According to r2SCAN, cubic AuCuLu₂ [Fm-3m] has a near-Fermi-level density of states (DOS, window half-width ≈ 0.2 eV) of 0.499 states/eV per atom and a Fermi velocity averaged over the Fermi surface of 5.526 10⁵ m/s.

According to r2SCAN+SOC, tetragonal RhW₄ [I4/mmm] has a near-Fermi-level density of states (DOS, window half-width ≈ 0.2 eV) of 1.220 states/eV per atom.

At the HISS level, cubic Zn₂AgPd [Fm-3m] shows a near-Fermi-level density of states (DOS, window half-width ≈ 0.2 eV) of 0.249 states/eV per atom, a Fermi velocity averaged over the Fermi surface of 14.22 10⁵ m/s, a G_Hill of 33.34 GPa, a VRH-averaged elastic modulus E of 91.66 GPa, a stiffness matrix element C11 of 134.5 GPa and a stiffness matrix element C12 of 115.5 GPa.

At the r2SCAN+SOC level, Zr4CdGa [I422] (+2% uniaxial strain along [110]) shows a near-Fermi-level density of states (DOS, window half-width ≈ 0.2 eV) of 0.925 states/eV per atom, a strain energy Es of 2.628 meV/atom and a σ (uniaxial, tension positive) of 2.038 GPa.

According to AM05, Ru3Mo3N4 [P4mm] has a near-Fermi-level density of states (DOS, window half-width ≈ 0.2 eV) of 0.766 states/eV per atom, a degree of spin polarisation around EF of 2.57 % and a largest on-site spin moment of 0.406 μB.

According to LDA, triclinic AlInSe₂ [P-1] (using the InAlS₂ cell parameters) has a near-Fermi-level density of states (DOS, window half-width ≈ 0.2 eV) of 0.050 states/eV per atom.

At the r2SCAN level, TaCr2Mn [F-43m] (+2.4% biaxial strain in the (111) plane) shows a near-Fermi-level density of states (DOS, window half-width ≈ 0.2 eV) of 0.490 states/eV per atom, a Fermi velocity averaged over the Fermi surface of 2.335 10⁵ m/s, a strain energy Es of 15.76 meV/atom and a mean in-plane stress σ∥ (positive = tensile) of 8.177 GPa.

According to LAK, tetragonal GaRh₂BaAs [I4mm] ((100) plane strained biaxially by +0.5%) has a near-Fermi-level density of states (DOS, window half-width ≈ 0.2 eV) of 0.256 states/eV per atom.